Computed values

With r2SCAN, we obtain for tetragonal Nb2PtAu (space group I4/mmm, No. 139) an unscreened free-carrier plasma energy ħω_p of 6.20 eV, a minimum principal-axis bare plasma energy ħω_p,min of 5.74 eV, a lowest plasmon energy of 13.37 eV, a localized surface plasmon resonance quality factor −ε1/ε2 at 633 nm of 0.50, a solar-weighted absorptance of an optically thick sample of 35 % and a luminous transmittance of a 10 nm thick film of 23 %.
With r2SCAN, we obtain for triclinic PtRhF6 (space group P-1, No. 2) a separation of the two highest valence bands in the VBM spin channel of 0.05 eV.